Computed values

formula	case	theory	remark	result
W(110) (clean surface)	reaction Hf(NMe2)4 → Hf(NMe2)3* + NMe2* (Hf(NMe2)4 = tetrakis(dimethylamido)hafnium) at a full inhibitor layer of chlorotrimethylsilane (bound by SiMe3Cl → SiC3H9* + Cl*; 2.0 per nm²), A = 1.48 nm², P = 10 Pa	transition-state theory on optB88-vdW//r²SCAN+rVV10	not checked against measurements; from a constrained structure, not a true saddle; the inhibitors move aside, over an unknown barrier; the top may be a constrained point on the way into the layer; with estimated vibrations	log k (base 10, k in s⁻¹) for the surface reaction from the adsorbed state at 250 °C -1.3
aminated monoclinic HfO2(001), with 3.8 bridging NH2 and 3.8 bridging OH per nm²	reaction N-H* + Ru(tmm)(CO)3 → N-Ru(CO)3(tmm·H)* (Ru(tmm)(CO)3 = tricarbonyl(trimethylenemethane)ruthenium), 1.06 nm² cell, gas at 10 Pa	transition-state theory on optB88-vdW//r²SCAN+rVV10	r2SCAN+rVV10 missed its lab check on sticking probabilities; a lower, reacted state exists; the slab has a lower form; with estimated vibrations	log k (base 10, k in s⁻¹) for the surface reaction from the adsorbed state at 250 °C -1.0
OH-terminated amorphous SiO₂ (4.1 OH nm⁻²)	reaction O-[C3H9Si]* + TiBr4 → O-TiBr3* + [C3H9Si]Br at a full inhibitor layer of (dimethylamino)trimethylsilane (bound by SiMe3(NMe2) + H* → SiC3H9* + C2H7N; 2.8 per nm²), less one molecule per cell,, A = 1.45 nm², P = 10 Pa	transition-state theory on optB88-vdW//r²SCAN+rVV10	not checked against measurements; one patch of a glass that a learned potential made; the slab has a lower form; with estimated vibrations	log k (base 10, k in s⁻¹) for the surface reaction from the adsorbed state at 400 °C -2.3
Cu(111) (clean surface)	reaction [C3H6Cl2Si]H* + RuO4 → [C3H6Cl2Si]ORuO2(OH)* at a full inhibitor layer of trichloro(propyl)silane (bound by Si(nPr)Cl3 → SiC3H7Cl2* + Cl*; 2.0 per nm²), A = 1.48 nm², P = 10 Pa	transition-state theory on rev-vdW-DF2//r²SCAN+rVV10	not checked against measurements; an unconfirmed saddle; with estimated vibrations	log k (base 10, k in s⁻¹) for the surface reaction from the adsorbed state at 250 °C 1.2